DFT results

Calculations on the reaction Hf(OtBu)4 → C16H35HfO4* + H* (by C-H scission; Hf(OtBu)4 = tetrakis(tert-butoxo)hafnium) at a full inhibitor layer of acetylacetone (enol) (bound by Hacac → C5H7O2* + ½ H2; 2.7 per nm²) on Cu(111) (clean surface) (1.48 nm² cell) with r²SCAN+rVV10 (remark: the inhibitors move aside, over an unknown barrier) yield a q_Bader of the reacting C atom at the transition state of -0.18 e and a q_Bader of the reacting H atom at the transition state of -0.11 e.
Calculations on tricarbonyl(trimethylenemethane)ruthenium adsorbed on a full inhibitor layer of trimethoxy(propyl)silane (bound by Si(nPr)(OMe)3 → SiC5H13O2* + CH3O*; 1.7 per nm²) on bare TiN(100) surface (1.78 nm² cell, gas at 10 Pa) with transition-state theory on optB88-vdW//r²SCAN+rVV10 (remark: not checked against measurements; its electronic state is in doubt; with estimated vibrations) yield a log₁₀ of the equilibrium fractional surface coverage of the undissociated molecule at 250 °C, reactions excluded of -8.4.
Calculations on titanium-doped tetragonal-phase Hf₀.₅Zr₀.₅O₂ (P42/nmc), doping level 6.25% of cation sites (clamped to the polar phase's (111) plane at -3% biaxial strain, in its own lowest orientation, one quasi-random Hf15Zr15Ti2O64 cell) with r²SCAN (remark: not checked against measurements; the tetragonal cell is distorted, and is tetragonal only on average) yield a pseudocubic lattice parameter, shortest axis of 5.103 Å, a second-longest pseudocubic lattice parameter of 5.110 Å and a length of the longest pseudocubic cell edge of 5.282 Å.
Calculations on an In atom (bonded to 5 O at 2.04 to 2.29 Å) in low-density amorphous InGaZnO₄ (5.53 g/cm³) (defect-free, quenched sample 2) with r²SCAN with semicore states (remark: such values missed their lab check, which had only other elements; a learned potential made the glass) yield a nuclear quadrupole interaction constant C_Q(¹¹⁵In) of 409 MHz.